First-principles data

Q: What does r2SCAN meta-GGA give for B2 YCd (space group Pm-3m)?
A: The total magnetic moment per atom is 0.00 μB/atom.

Q: What does r²SCAN+rVV10 give for tetragonal thallium copper selenide TlCu2Se2 (space group No. 139)?
A: The total magnetic moment per atom is 0.00 μB/atom.